SnMnMg2O6 in R3; r2SCAN+U+rVV10 (remark: the magnetic order is undecided); magnetic moment per atom: 0.00 μB per atom
MnSc2HfSe6 in C2/m; r2SCAN+rVV10; calculated energy gap: 1.00 eV
Fe4Rh3Pd in P4/mmm; r2SCAN+DMFT at 600 K with a fixed double counting, paramagnetic; band gap of the paramagnetic state from DMFT: 0.0 eV; maximum instantaneous local moment along a single axis (DMFT): 2.97 μ_B; largest long-lived local moment along one axis in paramagnetic DMFT: 2.81 μ_B
CoErGe in P4/nmm; r2SCAN meta-GGA (remark: 4f moments left out); largest atom-resolved magnetic moment: 1.34 μ_B; net magnetization: 0.00 T; magnitude of the spin polarisation P at the Fermi energy: 0.00 %; energetic preference for ferromagnetism over the lowest-lying alternative ordering: -40 meV per magnetic atom
Y3SiN4F in P63mc, (10-10) surface; r2SCAN meta-GGA; surface energy σ: 1.22 J m-2
SnZrSiO6 in Cccm; r2SCAN+rVV10; density: 5.49 g/cm3; formation energy ΔEcp relative to the most competing phases: 56 meV atom⁻¹; atomization energy per atom: 6.40 eV atom⁻¹
VCu3O3 in P-3; r2SCAN+U; magnetic moment per atom: 0.00 μB per atom
CuYBaO3 in Pnma; r2SCAN meta-GGA; density: 5.26 g/cm3; formation energy ΔEcp relative to the most competing phases: 58 meV atom⁻¹; atomization energy per atom: 5.75 eV atom⁻¹